compound & space group & method & result \\
\hline
Sc₂CaO₄ & Pnma & r²SCAN shifted to the HSE06 gap & refractive index for 589 nm light polarised parallel to the a-axis 1.98; real part of the refractive index for E ∥ b at 589 nm 2.03; refractive index n in the crystallographic c direction at λ = 589 nm 2.01 \\
Ba2AgO2Br & R-3m & r²SCAN+rVV10 shifted to the HSE06 gap & ordinary refractive index at 589 nm 1.96; refractive index n in the crystallographic c direction at λ = 589 nm 1.93 \\
TaTl₂CsO₄ & Imm2 & r²SCAN shifted to the HSE06 gap & refractive index for 589 nm light polarised parallel to the a-axis 2.01; real part of the refractive index for E ∥ b at 589 nm 2.03; refractive index n in the crystallographic c direction at λ = 589 nm 1.98 \\
HoPrNa₂S₄ & P2/m & r²SCAN shifted to the HSE06 gap & n(589 nm, E ⊥ ab) 2.24; real part of the refractive index for E ∥ b at 589 nm 2.39; refractive index for 589 nm light polarised parallel to the a-axis 2.40 \\